Computed values

According to DFT-r2SCAN, In2 Pd1 Pt3 Y2 (space group P3m1) has an elastic constant (C11) of 187 GPa, an elastic constant (C12) of 120 GPa, an elastic constant (C13) of 92.0 GPa, an elastic constant (C33) of 170 GPa, an elastic constant (C44) of 42.2 GPa and an elastic constant (C14) of -1.0 GPa.